DFT results

When SrTi2GeO6 (P4/mmm) (at 6 GPa) is calculated with mBJ (remark: doubtful), the directionally averaged hole effective mass (harmonic mean) is 1.385 m_0.
We ran PBE on LaYTa$_2$O$_8$ (No. 3) (+1% uniaxial strain along [010]) and found that its directionally averaged hole effective mass (harmonic mean) is 2.387 m_0.
We ran PBEsol on Mg$_3$Cd$_3$SeTe$_5$ (No. 156) (+1.2% biaxial strain in the (10-10) plane) and found that its directionally averaged hole effective mass (harmonic mean) is 0.283 m_0, its strain energy per atom is 1.529 meV atom⁻¹ and its avg. in-plane stress (+ = tension) is 0.678 GPa.
When sodium sulphate-V (+3% biaxial strain in the (001) plane, other dimensions held) is calculated with r2SCAN (remark: doubtful), the directionally averaged hole effective mass (harmonic mean) is 6.867 m_0.